DFT results

alpha-quartz silica, nearest-neighbor Zr_{Si}–P_{Si} pair, in the q = +1 charge state; DFT (r2SCAN) (remark: such values missed their lab check); initial-state O 1s binding-energy shift from the perfect crystal (one atom 3.0 Å from the defect's centre) 1.16 eV; initial-state O 1s binding-energy shift from the perfect crystal (one atom 3.1 Å from the defect's centre) 0.52 eV; initial-state Si 2p binding-energy shift from the perfect crystal (one atom 3.4 Å from the defect's centre) 1.36 eV; initial-state Si 2p binding-energy shift from the perfect crystal (one atom 3.6 Å from the defect's centre) 0.52 eV; initial-state Si 2p binding-energy shift from the perfect crystal (one atom 3.8 Å from the defect's centre) 1.25 eV; initial-state Si 2p binding-energy shift from the perfect crystal (one atom 4.1 Å from the defect's centre) 0.45 eV